Task: estimate the r2SCAN result for ordered Al0.2Sc0.8N [R-3m, rhombohedral].
Answer: calculated smallest direct gap 1.718 eV